First-principles data

gas-phase oxidative addition Pt(CH3)2(cod) + H2 → PtH2(CH3)2(cod), cod: 1,5-cyclooctadiene by ωB97X-D3(BJ) → Hirshfeld atomic charge on platinum in reactant 1 0.36 e, reacting H–H bond distance in reactant 2 0.76 angstrom, Mayer bond order for the H-H bond of the second reactant that undergoes reaction 1.00
gas-phase oxidative addition of NH3 to Pt(CH3)2(CO) to form PtH(CH3)2(NH2)(CO) by ωB97X-D3(BJ) → Hirshfeld atomic charge on platinum in reactant 1 0.26 e, second reactant's reacting N–H bond length 1.01 angstrom, N-H Mayer BO (reacting bond, reactant 2) 1.00, N Hirshfeld charge (reactant 2) -0.33 e
gas-phase oxidative addition of HCl to PtCl2(CO) to form PtHCl3(CO) by ωB97X-D3(BJ) → Hirshfeld atomic charge on platinum in reactant 1 0.41 e, second reactant's reacting Cl–H bond length 1.28 angstrom, Cl-H Mayer BO (reacting bond, reactant 2) 0.99, Cl Hirshfeld charge (reactant 2) -0.13 e
gas-phase oxidative addition Pt(CH3)2(cod) + CH4 → PtH(CH3)3(cod), cod: 1,5-cyclooctadiene by ωB97X-D3(BJ) → Hirshfeld atomic charge on platinum in reactant 1 0.36 e, second reactant's reacting C–H bond length 1.10 angstrom, C-H Mayer BO (reacting bond, reactant 2) 1.00, C Hirshfeld charge (reactant 2) -0.17 e